Computed values

[PET-OMat-S (machine-learned potential)] trigonal ordered Si0.5Sn0.25Ge0.25 (space group P31m): cell volume per atom = 25 A^3/atom
[r2SCAN+rVV10] tetragonal Mg2Ir5NiB2 (space group P4/mbm): density of states within about 0.4 eV of the Fermi energy = 0.528 states/eV per atom
[r2SCAN+D3(BJ)] monoclinic ordered BiI0.5Br0.5 (space group C2/m) (remark: doubtful: the cell and its end members may not have kept one structure): alloy formation enthalpy from the C2/m parent compounds BiI and BiBr = 3.448 meV atom⁻¹
[DFT-PBE] rhombohedral CoNi3Si4 (space group R3), Al incorporated on the Si sublattice (Al(Si)) (next to 1 Co, 6 Ni and 6 Si), 6.25% Al: lattice parameter along the a axis = 6.345 Å, c = 7.796 Å, mean distance between the dopant and its 13 nearest neighbours = 2.598 Å, relative change in volume per atom = 0.381 %
[DFT-PBE] tetragonal ordered Ga0.25Al0.75P0.5Sb0.5 (space group P-4m2), Sn incorporated on the P sublattice (Sn(P)), 1 in 8: lattice parameter along the a axis = 4.163 Å, c = 11.86 Å, mean distance between the dopant and its 4 nearest neighbours = 2.632 Å, relative change in volume per atom = 2.322 %
[DFT-PBEsol] monoclinic ordered TiSi0.875Ge0.125 (space group P2/m): density of states within about 0.4 eV of the Fermi energy = 0.599 states/eV per atom
[PET-OMAD-S (machine-learned potential)] ZrSnS2TeSe, sheet: enthalpy of mixing from the two-dimensional end members ZrSnS2Se2 and ZrSnS2Te2 of the same structure type = 1.584 meV atom⁻¹
[PW91] rhombohedral PtTe (space group R-3m), (11-20)-oriented surface, 6.0 Å film: density of states within about 0.2 eV of the Fermi energy = 0.680 states/eV per atom